First-principles data

orthorhombic Mg3Cd3Mn2O8 (space group Pmm2) was studied in PBE (remark: not the ground state), where its E_form equals -1.7 eV/atom.
hexagonal iron monosilicide (space group P63/mmc) (started as wurtzite) was studied in r2SCAN, where its net spin moment equals 1.0 Bohr magnetons per atom. Measurements on FeSi (phase not stated) find a saturation moment per atom of 0.1 μB (5 K, disordered alloy, per Fe atom, magnetisation measurements).
Within AM05, an ultrathin sheet of Ga2SeTe2 (remark: doubtful) is found to have a work function Φ of 5.3 eV.
Within MS2, rhombohedral NbW3 (space group R-3m) is found to have a DOS near EF (about ±0.4 eV) of 1.040 states/eV per atom.